HSE06 hybrid DFT gives a neutral Ca-on-Au antisite (5-fold site) in Ca2Au3InGa4 in P-4m2 (30-atom cell, from the pure elements) (remark: doubtful: it includes the strain energy of another functional's geometry) a formation energy of 2.3 eV. r2SCAN+D3(BJ) gives neutral V_Zn (next to 4 Te) in trigonal Cd4Zn4S5Te3 in No. 156 (48-atom simulation cell, with respect to the elemental phases) (remark: doubtful: it includes the strain energy of another functional's geometry) a formation energy of 2.0 eV.